| Compound | Space group | System | Method | Intraband plasma frequency [eV] |
|---|---|---|---|---|
| CaMg₂Si₃ | P6/mmm, #191 | wavelength: 250, thickness: 10 | PBEsol, from the optical spectrum | 6.44 |